Simulation summary

hydroxylated α-quartz SiO₂(0001) with 9.7 geminal silanols per nm², after adsorption of 0.7 HCl per nm², reaction HCl(g) → HCl(surface, split or whole), 1.44 nm² slab cell / r2SCAN+rVV10 (remark: not checked against measurements) / average reaction energy from zero to this coverage: -0.31 eV
gaseous H2Se, name: hydrogen selenide / ωB97M-V//ωB97X-D3(BJ) (remark: not checked against measurements) / adiabatic ionisation energy: 9.74 eV
3C-SiC (F-43m, no. 216), selenium-on-carbon substitution, charge state +2, free-carrier scattering neglected, defect concentration 1 × 10²⁰ cm⁻³ / r2SCAN + T-matrix and Boltzmann transport (remark: this method missed its lab check on dopants that give free carriers; the defect's scattering is probably a little low) / mean phonon-defect scattering rate at 2 THz (force-constant perturbation only): 0.042 ns⁻¹ / mean phonon-defect scattering rate at 3 THz (force-constant perturbation only): 0.25 ns⁻¹ / mean phonon-defect scattering rate at 4 THz (force-constant perturbation only): 0.99 ns⁻¹ / mean phonon-defect scattering rate at 6 THz (force-constant perturbation only): 8.7 ns⁻¹ / mean phonon-defect scattering rate at 8 THz (force-constant perturbation only): 90 ns⁻¹ / mean phonon-defect scattering rate at 12 THz (force-constant perturbation only): 64 ns⁻¹
amorphous Al₂O₃ with a surface OH density of 7.2 nm⁻², surface Al atom (bonded to 5 O, and to Cl of the adsorbate; 2.0 Å below the adsorbate-free surface's top heavy atom) beside intact adsorbed ZrCl4, θ = 0.90 nm⁻² / PBEsol ΔSCF on r2SCAN+rVV10 geometries (remark: its lab check passed, but had no case like this; one small patch, and a learned potential made the glass; the surface is metastable, as it has a lower form; its calibration, in a metal, may not carry over; a bond of the surface opens) / binding energy E_b of the aluminum 2p3/2 level with respect to the vacuum level of the surface without adsorbates (calibrated to one measured line): 79.46 eV
isolated neutral In–Sb atom pair, lowest electronic state identified / scalar-relativistic r2SCAN / HOMO eigenvalue at an interatomic distance of 0.35 Å: -5.61 eV / HOMO eigenvalue at an interatomic distance of 0.4 Å: -5.69 eV / HOMO eigenvalue at an interatomic distance of 0.45 Å: -5.82 eV / HOMO eigenvalue at an interatomic distance of 0.5 Å: -5.66 eV / HOMO eigenvalue at an interatomic distance of 0.6 Å: -4.02 eV / HOMO eigenvalue at an interatomic distance of 0.7 Å: -3.08 eV
the reaction NH2NH* → NHNH* + H* on Hf/N-terminated HfN(100) / harmonic transition-state theory on rev-vdW-DF2 (remark: this method missed its lab check on barriers; the program warned about an electronic state) / base-10 logarithm of the forward reaction rate constant in s⁻¹ at 200 °C: 3.6 / base-10 logarithm of the forward reaction rate constant in s⁻¹ at 300 °C: 5.1 / base-10 logarithm of the forward reaction rate constant in s⁻¹ at 400 °C: 6.3 / log10 of the backward rate constant in site⁻¹ s⁻¹ at 300 °C and unit coverages: 1.2
S monovacancy in a free-standing GaS monolayer / rev-vdW-DF2 (remark: such values missed their lab check) / acceptor ionization energy (0/-1): 2.10 eV / (0/-1) CTL below the CBM: 0.33 eV / vacuum-referenced (0/-1) charge transition level: -4.35 eV / (-1/-2) CTL above the VBM: 2.82 eV / (-1/-2) CTL below the CBM: -0.39 eV / vacuum-referenced (-1/-2) charge transition level: -3.63 eV
hydrolysis of Si(NH₂)₂(OH)-OSiH₃ (a SiON cluster model) at the Si-O bond by liquid water, associative reaction in pure water with 3 more waters included explicitly / r2SCAN-D4/SMD//B3LYP-D4 (remark: this method missed its lab check; probably overstates the barrier, as another protonated group would leave first) / free energy of activation ΔG_act (25 °C, max. rise from reactants or any prior minimum, even off-path): 64.6 kJ/mol / log10 of the pseudo-first-order Eyring rate constant per bond in s⁻¹ at 25 °C in pure water: 1.5